First-principles data

RbCd(CO3)F in #188 by DFT (r2SCAN) → average QTAIM charge of Rb 0.90 e, average QTAIM charge of Cd 1.41 e, average QTAIM charge of C 2.35 e, average QTAIM charge of O -1.28 e, average QTAIM charge of F -0.81 e